DFT results

[EAM (force field)] orthorhombic Ag₆Cu₂Ti (No. 71): bulk modulus = 115 GPa
[DFT-PBEsol] cubic Laves phase Co₂Nb, Pt_Nb, 1/8 substitution: average DOS within approximately ±0.4 eV of the Fermi level = 1.462 states/eV per atom, spin polarization around the Fermi energy = -9.16 %, total spin moment per cell = 4.467 Bohr magnetons, largest local spin magnetic moment μ_spin = 0.318 Bohr magnetons
[DFT (r2SCAN)] rhombohedral CN₃Ti₂V₂ (No. 166), (112̄0) surface plane, 7.4 Å thick film: average DOS within approximately ±0.2 eV of the Fermi level = 0.553 states/eV per atom
[HISS] rhombohedral Al₂BInP₄ (No. 160): calculated max. energy gap near EF = 1.224 eV, calculated E_LUMO − E_HOMO = 1.224 eV
[DFT-PBEsol] hexagonal BiK₂Na (No. 194): bulk modulus = 14 GPa
[DFT (r2SCAN)] tetragonal Al₂HgS₄ (No. 82), Hg_S⁰, 35-atom cell, μi = μi(pure element): ΔEf = 3.96 eV
[DFT (r2SCAN)] tetragonal BiCa₂O₄ (No. 141), Sb_Bi, 1/4 substitution: substitution energy = -2.14 eV
[DFT-PBEsol] SnPtO4 (I41md), (110) surface, 4.6 Å film: ionization potential (IP) = 6.56 eV
[hybrid DFT (HSE06)] tetragonal As₄PSn₅ (No. 139), (100) surface plane, 6.0 Å thick film (remark: doubtful: the cell's symmetry or starting geometry may have kept it from a lower structure): E_vac − EF = 4.76 eV
[DD-RSH-CAM] cubic CdF₆Rb₂Zn (No. 225): calculated max. energy gap near EF = 9.351 eV, calculated E_LUMO − E_HOMO = 9.351 eV
[DFT (r2SCAN)] monoclinic Li₂MnSe₄Zr (No. 10), Zr_Li⁰ (site 1 of 2), cell size N_atoms = 32 (remark: not the ground state): mean radial displacement of the defect's first coordination shell (positive outward) = -0.060 Å, maximum host-atom displacement = 0.170 Å
[vdW-DF3-opt1] Ga4P3Sb (Cm), (010) surface, 7.9 Å film: ionization potential (IP) = 5.26 eV